Simulation summary

Crystal  Symmetry  Case  Theory  Remark  DOS within ~0.2 eV of EF [states/eV per atom]
MoRh  P4/mmm  (110) surface, 5.8-Å-thick slab  PBEsol  -  1.288
LaY5Al4  P4/mmm  (110) surface, 7.5 Å film  PBEsol  doubtful: the cell's symmetry or starting geometry may have kept it from a lower structure  1.192